Compound  Symmetry  Theory  Result
Au2Rh2Zn3  No. 166  r²SCAN  average Bader volume per Rh atom 17.0 Å^3; average Bader volume per Au atom 20.5 Å^3; average Bader volume per Zn atom 10.5 Å^3
PdSeY2  No. 63  r²SCAN  average Bader volume per Y atom 16.2 Å^3; average Bader volume per Pd atom 29.9 Å^3; average Bader volume per Se atom 31.1 Å^3
SrWO4 (strontium tungstate)  No. 14  r²SCAN  average Bader volume per Sr atom 16.9 Å^3; average Bader volume per W atom 11.4 Å^3; average Bader volume per O atom 16.5 Å^3
C14H10Br2N2  P21/c  r²SCAN+rVV10  average Bader volume per C atom 10.5 Å^3; average Bader volume per H atom 6.2 Å^3; average Bader volume per N atom 14.7 Å^3; average Bader volume per Br atom 33.6 Å^3
Ag2O4P  No. 139  r²SCAN  average Bader volume per Ag atom 22.2 Å^3; average Bader volume per P atom 2.9 Å^3; average Bader volume per O atom 15.7 Å^3
Au3HfPd4  No. 123  r²SCAN  average Bader volume per Hf atom 12.2 Å^3; average Bader volume per Pd atom 16.1 Å^3; average Bader volume per Au atom 18.1 Å^3
NiIrGe2  P21/m  r²SCAN  average Bader volume per Ni atom 12.1 Å^3; average Bader volume per Ir atom 18.5 Å^3; average Bader volume per Ge atom 14.0 Å^3
AsBi12O20  No. 197  r²SCAN  average Bader volume per Bi atom 20.5 Å^3; average Bader volume per As atom 7.6 Å^3; average Bader volume per O atom 14.4 Å^3
Ta3SeI3Br4  P3m1  r²SCAN+rVV10  average Bader volume per Ta atom 14.8 Å^3; average Bader volume per Se atom 27.7 Å^3; average Bader volume per I atom 37.5 Å^3; average Bader volume per Br atom 31.1 Å^3
La2Ru2Zn  No. 15  r²SCAN  average Bader volume per La atom 22.4 Å^3; average Bader volume per Ru atom 23.0 Å^3; average Bader volume per Zn atom 17.7 Å^3
V4Zn2CN  P-3m1  r²SCAN  average Bader volume per V atom 9.9 Å^3; average Bader volume per Zn atom 17.0 Å^3; average Bader volume per C atom 10.4 Å^3; average Bader volume per N atom 9.6 Å^3
Na2Zn2(C2O4)3·2H2O  No. 14  r²SCAN+rVV10  average Bader volume per Na atom 8.4 Å^3; average Bader volume per Zn atom 9.0 Å^3; average Bader volume per H atom 1.6 Å^3; average Bader volume per C atom 5.1 Å^3; average Bader volume per O atom 16.1 Å^3
KTiCl4  C2/c  r²SCAN+U+rVV10  average Bader volume per K atom 21.1 Å^3; average Bader volume per Ti atom 9.6 Å^3; average Bader volume per Cl atom 31.4 Å^3
FeMn3  No. 47  r²SCAN  average Bader volume per Mn atom 13.1 Å^3; average Bader volume per Fe atom 13.6 Å^3
Al4Pt2Sc  No. 62  r²SCAN  average Bader volume per Sc atom 11.7 Å^3; average Bader volume per Pt atom 35.4 Å^3; average Bader volume per Al atom 8.5 Å^3
FeSi-type GaPd  -  r²SCAN  average Bader volume per Pd atom 17.0 Å^3; average Bader volume per Ga atom 12.5 Å^3